{"formula": "amorphous Si3N4, surface groups: 4.3 NH2/nm² + 4.3 NH/nm²", "case": "Mo(CO)6 adsorbed, simulation cell cross-section 1.16 nm²", "xc": "rev-vdW-DF2//r²SCAN+rVV10", "remark": "not checked against measurements; one patch of a glass that a learned potential made; the slab has a lower form", "molecular adsorption energy (negative if bound) [eV]": -0.41}
{"formula": "clean TiN (100) facet", "case": "dichlorobis(cyclopentadienyl)hafnium adsorbed, simulation cell cross-section 1.16 nm²", "xc": "r²SCAN+rVV10", "remark": "not checked against measurements", "molecular adsorption energy (negative if bound) [eV]": -1.32}
{"formula": "clean tungsten (110) surface", "case": "WCl5 adsorbed on a full inhibitor layer of bis(dimethylamino)dimethylsilane (bound by SiMe2(NMe2)2 → SiC4H12N* + C2H6N*; 1.3 per nm²), less one molecule per cell,, simulation cell cross-section 1.48 nm²", "xc": "rev-vdW-DF2//r²SCAN+rVV10", "remark": "not checked against measurements", "molecular adsorption energy (negative if bound) [eV]": -5.90}
{"formula": "methyl-terminated amorphous SiO2 with residual OH (2.8 Si-CH3 and 1.4 OH per nm²), a model of SiOCH", "case": "MoCl5 adsorbed, simulation cell cross-section 1.45 nm²", "xc": "HSE06-D3(BJ)//r²SCAN+rVV10", "remark": "not checked against measurements; one patch of a glass that a learned potential made; the slab may have a lower form", "molecular adsorption energy (negative if bound) [eV]": -0.87}
{"formula": "bare Ru(0001)", "case": "methoxo(methyl)bis(methylcyclopentadienyl)hafnium adsorbed on a full inhibitor layer of acetic acid (bound by AcOH → C2H3O2* + ½ H2; 7.6 per nm²), less one molecule per cell,, 1.57 nm² cell", "xc": "rev-vdW-DF2//r²SCAN+rVV10", "remark": "not checked against measurements", "molecular adsorption energy (negative if bound) [eV]": -0.51}
{"formula": "a-HfO2 with a surface OH coverage of 6.7 per nm²", "case": "tetrakis(ethylmethylamido)hafnium adsorbed, simulation cell cross-section 1.19 nm²", "xc": "HSE06-D3(BJ)//r²SCAN+rVV10", "remark": "not checked against measurements; a lower, reacted state exists; crowded by its periodic images; includes a rearrangement of the surface; one patch of a glass that a learned potential made", "molecular adsorption energy (negative if bound) [eV]": -2.26}
{"formula": "model native oxide of Cu: Cu2O(100), bridging OH coverage 5.6 per nm²", "case": "MoCl5 adsorbed on a full inhibitor layer of butylphosphonic acid (bound by BuPO3H2 + OH* → PC4H10O3* + H2O; 5.6 per nm²), less one molecule per cell,, simulation cell cross-section 1.43 nm²", "xc": "HSE06-D3(BJ)//r²SCAN+rVV10", "remark": "not checked against measurements; its electronic state is in doubt; the adsorbed precursor is ionized, so this holds only at about one per cell; the reference layer relaxed to a lower form", "molecular adsorption energy (negative if bound) [eV]": -0.95}
{"formula": "a-Al2O3 with a surface OH coverage of 7.2 per nm²", "case": "trimethylindium adsorbed, simulation cell cross-section 1.11 nm²", "xc": "ωB97M-V//r²SCAN+rVV10", "remark": "not checked against measurements; includes a surface proton's move; one patch of a glass that a learned potential made; the slab has a lower form", "molecular adsorption energy (negative if bound) [eV]": -1.36}
{"formula": "amorphous WO3 with 4.1 × 10¹⁴ OH/cm² (model of W native oxide)", "case": "MoO2Cl2 adsorbed on a full inhibitor layer of bis(dimethylamino)dimethylsilane (bound by SiMe2(NMe2)2 + 2 H* → SiC4H13N* + C2H7N; 2.0 per nm²), less one molecule per cell,, simulation cell cross-section 1.46 nm²", "xc": "optB88-vdW//r²SCAN+rVV10", "remark": "not checked against measurements; one patch of a glass that a learned potential made", "molecular adsorption energy (negative if bound) [eV]": -1.36}
{"formula": "clean molybdenum (110) surface", "case": "tetrakis(dimethylamido)titanium adsorbed, simulation cell cross-section 1.12 nm²", "xc": "r²SCAN+rVV10", "molecular adsorption energy (negative if bound) [eV]": -3.53}
{"formula": "hydroxylated monoclinic ZrO2(-111), with 4.5 bridging OH per nm²", "case": "bis(2,4-dimethylpentadienyl)ruthenium adsorbed, 1.33 nm² cell", "xc": "ωB97M-V//r²SCAN+rVV10", "remark": "not checked against measurements", "molecular adsorption energy (negative if bound) [eV]": -1.22}
{"formula": "a-TiO2 with a surface OH coverage of 4.1 per nm²", "case": "tetrakis(dimethylamido)hafnium adsorbed on a full inhibitor layer of acetic acid (bound by AcOH + OH* → C2H3O2* + H2O; 4.1 per nm²), less one molecule per cell,, simulation cell cross-section 1.46 nm²", "xc": "optB88-vdW//r²SCAN+rVV10", "remark": "not checked against measurements; one patch of a glass that a learned potential made", "molecular adsorption energy (negative if bound) [eV]": -1.22}